First-principles data

Q: What does HSE06 (partly with r²SCAN force constants) + T-matrix and Boltzmann transport give for the point defect Mo_Ga in monoclinic gallium(III) oxide (fourfold-coordinated Ga site, charge +1, 2 unpaired electrons, without scattering by free carriers, 1×10²⁰ defects per cm³) (remark: the same calculation in r2SCAN missed its lab check on dopants that give free carriers; leaves out scattering by the defect's spin or reorientation)?
A: The mean inverse phonon lifetime at 1.5 THz from the defect mass difference alone is 0.065 ns⁻¹, the mean inverse phonon lifetime at 2 THz from the defect mass difference alone is 0.28 ns⁻¹, the mean inverse phonon lifetime at 3 THz from the defect mass difference alone is 2.1 ns⁻¹, the mean inverse phonon lifetime at 4 THz from the defect mass difference alone is 9.8 ns⁻¹ and the mean inverse phonon lifetime at 6 THz from the defect mass difference alone is 9.4 ns⁻¹.

Q: What does r²SCAN + T-matrix and Boltzmann transport give for Pt on Ga's site in ZnInGaO4 in R3m (ordered model, charge -1, Pt relaxed off the site, no free-carrier scattering, 1e20 defects/cm³) (remark: this method missed its lab check on dopants that give free carriers; the real, disordered material conducts heat much less well)?
A: The mean inverse phonon lifetime at 0.5 THz from the defect mass difference alone is 0.020 ns⁻¹, the mean inverse phonon lifetime at 1 THz from the defect mass difference alone is 0.36 ns⁻¹, the mean inverse phonon lifetime at 1.5 THz from the defect mass difference alone is 2.6 ns⁻¹, the mean inverse phonon lifetime at 2 THz from the defect mass difference alone is 9.2 ns⁻¹, the mean inverse phonon lifetime at 3 THz from the defect mass difference alone is 19 ns⁻¹ and the mean inverse phonon lifetime at 4 THz from the defect mass difference alone is 43 ns⁻¹.

Q: What does r²SCAN + T-matrix and Boltzmann transport give for the point defect Au_Si in zinc-blende GeSi (ordered model, q = +1, n_def = 1×10²⁰ cm⁻³, without phonon-carrier scattering) (remark: this method missed its lab check on dopants that give free carriers; rough, as its electronic state depends on the k-points; the real, disordered material conducts heat much less well; sensitive to a small gap between the defect's levels)?
A: The mean inverse phonon lifetime at 0.5 THz from the defect mass difference alone is 0.057 ns⁻¹, the mean inverse phonon lifetime at 1 THz from the defect mass difference alone is 1.3 ns⁻¹, the mean inverse phonon lifetime at 1.5 THz from the defect mass difference alone is 14 ns⁻¹, the mean inverse phonon lifetime at 2 THz from the defect mass difference alone is 190 ns⁻¹, the mean inverse phonon lifetime at 3 THz from the defect mass difference alone is 55 ns⁻¹ and the mean inverse phonon lifetime at 4 THz from the defect mass difference alone is 38 ns⁻¹.